First-principles data

Task: estimate the PET-OMat-S (machine-learned potential) result for BaCa2SeO6 in R-3, rhombohedral (+1% (0001) biaxial strain).
Answer: mean atomic volume 15.1 Å3/atom